Simulation summary

Task: estimate the DFT-r2SCAN result for Cl on O's site in amorphous InGaZnO4 (charge -1, as a chloride ion, with two electrons trapped near it, with Cl bonded to Zn at 2.35 Å, In at 2.58 Å, In at 2.74 Å, In at 2.94 Å) (remark: a learned potential made the glass; in a larger cell the conduction band may take its electrons; the ion has left its site, so it's more like an interstitial near a neutral vacancy).
Answer: highest harmonic wavenumber of the defect with the host atoms frozen 271 cm⁻¹ and net charge on that Cl (Bader partitioning) -0.68 e